* AuCu3 in I4/mmm: DFT (PBEsol) near-Fermi-level density of states (DOS, window half-width ≈ 0.2 eV) 0.287 states/eV per atom, ⟨v_F⟩ 10.23 10⁵ m/s
* Hf3Zr2CN4 in I4mm, (110) surface, 6.8 Å film: r2SCAN meta-GGA (remark: doubtful) near-Fermi-level density of states (DOS, window half-width ≈ 0.2 eV) 0.234 states/eV per atom
* Ta5Rh4Pt in P4/mmm: vdW-DF3-opt1 computed band gap E_g 0.00 eV
* NaCl-type scandium monoselenide, cobalt substituting for scandium (Co_{Sc}), 1 in 16: r2SCAN meta-GGA near-Fermi-level density of states (DOS, window half-width ≈ 0.4 eV) 0.546 states/eV per atom
* KRb3Li4Te4 in I4mm: optB88-vdW (remark: doubtful: it includes the strain energy of another functional's geometry) mixing enthalpy with respect to P4/nmm RbLiTe and P4/nmm KLiTe 2.704 meV/atom
* HfAt4 in P-1, neutral astatine vacancy (V_{At}) (1-fold site), 30-atom cell: HSE06+D3(BJ) computed widest DOS gap near the Fermi level E_F 1.265 eV, computed energy of the lowest unoccupied state relative to the highest occupied state 1.265 eV, total magnetization of the cell 1 Bohr magnetons, maximum site-projected spin moment 0.326 Bohr magnetons
* ZrTa3C4 in Pmmm, hafnium substituting for zirconium (Hf_{Zr}), 1 in 4: DFT (PBEsol) near-Fermi-level density of states (DOS, window half-width ≈ 0.4 eV) 0.314 states/eV per atom
* Hf6VBi2 in P31m, tin substituting for bismuth (Sn_{Bi}), 1 in 6: DFT (PBEsol) energy of substitution -0.50 eV